When Zn15Sn8GeO32 (C2/m) is calculated with r²SCANh, the formation energy is -1.68 eV per atom.

When Cs18Ti4O17 (P-1) is calculated with DFT (r2SCAN), the formation energy is -2.12 eV per atom.

When LiHf2S4 (Fd-3m) is calculated with r²SCAN+rVV10, the formation energy is -1.77 eV per atom.

When SmAl4C3N (P21/m) is calculated with DFT (r2SCAN), the formation energy is -0.60 eV per atom.

We ran rev-vdW-DF2 on Co2ZnGa4Ge (Pm) and found that its formation energy is -0.20 eV per atom.

We ran r²SCAN+rVV10 on AgZn2AlTe4 (I-42m) and found that its formation energy is -0.46 eV per atom.

We ran r²SCAN+U on MnSiAs2O6 (P-1) and found that its formation energy is -2.04 eV per atom.

When InAl4N5 (I-4) is calculated with DFT (r2SCAN), the formation energy is -1.29 eV per atom.

We ran DFT (r2SCAN) on Nb3Si2 (P4/mbm) and found that its formation energy is -0.70 eV per atom.

We ran DFT (r2SCAN) on KAg3Se2 (Fd-3m) and found that its formation energy is -0.49 eV per atom.

We ran r²SCAN+U on Ba4Co3IO12 (Im-3) and found that its formation energy is -1.91 eV per atom.

We ran HSE06+D3 on Mg4As2Te (I-4m2) and found that its formation energy is -0.74 eV per atom.